Simulation summary

| Compound | Case | Theory | Remark | Result |
|---|---|---|---|---|
| bare Mo(110) surface | reaction C4H9S* + H2O → BuSH + OH* at a full inhibitor layer of butanethiol (bound by BuSH → C4H9S* + ½ H2; 5.9 per nm²), 1.54 nm² surface unit cell | r2SCAN+rVV10 | this method missed its lab check on layers' densities and losses | reaction energy to the adsorbed products, relative to the separated reactants 0.27 eV; reaction energy from the separated reactants to the separated products 1.65 eV; byproduct desorption energy, E_des 1.38 eV |
| conversion of adsorbed RuO(C2H5)F3 and adsorbed hydrogen into adsorbed RuOF3 and adsorbed C2H6 on Ru(0001) | - | rev-vdW-DF2 | this method puts whole depositions too far uphill | ΔE_rxn (species adsorbed separately) 0.16 eV |
| amorphous SiO2 with 4.1 OH per nm² | reaction O-H* + O-SiH2(NEt2)* → (O)2SiH2* + HNEt2 (later ligand exchange; following O-H* + SiH2(NEt2)2 → O-SiH2(NEt2)* + HNEt2; the grafted Si is bonded to one O of the surface), 1.45 nm² cell | HSE06-D3(BJ)//r2SCAN+rVV10 | not checked against measurements; one patch of a glass that a learned potential made | ΔEr at the best site identified, products at infinite separation 0.20 eV |
| NiSi(010) (bare, space group Pnma, shortest axis b) | reaction SiMe3(NMe2) → C5H14NSi* + H* (by C-H scission; SiMe3(NMe2) = (dimethylamino)trimethylsilane), 1.13 nm² surface unit cell | optB88-vdW//r2SCAN+rVV10 | not checked against measurements; the slab has a lower form | energy of the adsorbed products relative to the separated reactants, with surface annealing -0.81 eV |
| otherwise H-covered Si(001)-2×1 | reaction SbH3(g) → SbH2* + H* (dissociative adsorption) at neighbouring atoms of two dimers in one row (bare Si and bare Si), 2.36 nm² cell | RPBE//r2SCAN+rVV10 | not checked against measurements | reaction energy with the separated reactants as the zero of energy, to the product -2.36 eV |
| Co(C2H4)Cl* dissociation into CoCl* and C2H4* on Co(0001) | - | optB88-vdW//rev-vdW-DF2 | this method puts whole depositions too far uphill | ΔE_rxn (species adsorbed separately) 0.24 eV |
| reaction Rh(acac)(cod)* + O* → Rh(cyclo[CH2CH2CHCHCH2CHCHCH])(acac)* + OH* on Rh(111) | acac: acetylacetonate, cod: 1,5-cyclooctadiene | RPBE//rev-vdW-DF2 | this method puts whole depositions too far uphill | ΔE_rxn (species adsorbed separately) 0.53 eV |
| NHNH(a) → 2 NH(a) over Ni(111) | - | optB88-vdW//rev-vdW-DF2 | not checked against measurements | ΔE_rxn (species adsorbed separately) -1.82 eV |
| a-TiO2 surface terminated by OH (4.1 nm⁻²), with Ru(PhEt)(Et-chd) anchored through Ru to the O of a surface O-H group whose H has moved to the Et-chd ligand | reaction Ru(PhEt)(Et-chd·H)* + H2 → RuH(PhEt)(Et-chd·H)* + H* (with that H on an atom that held the fragment), 1.46 nm² surface unit cell | rev-vdW-DF2//r2SCAN+rVV10 | not checked against measurements; a product has no bond to the surface, and might desorb; one patch of a glass that a learned potential made; other bonds change too; the precursor's own reaction is doubtful | reaction energy to the adsorbed products, relative to the separated reactants -0.16 eV |
| reaction Zn(iPr-amd)(C2H5)* → Zn(C2H5)* + iPr-amd* on Cu(111) | iPr-amd: N,N'-diisopropylacetamidinate | r2SCAN+rVV10//rev-vdW-DF2 | this method puts whole depositions too far uphill | ΔE_rxn (species adsorbed separately) -0.15 eV |
| splitting of chemisorbed CHNH into adsorbed HCN and a hydrogen adatom on Al-terminated Al3Ta(110) | - | RPBE//rev-vdW-DF2 | not checked against measurements | ΔE_rxn (species adsorbed separately) 0.82 eV |
| the reaction TiBr2* + H* → TiBr* + HBr* on Si-terminated C49-TiSi2(021) (axes a < c < b) | - | optB88-vdW//rev-vdW-DF2 | this method puts whole depositions too far uphill | ΔE_rxn (species adsorbed separately) 1.40 eV |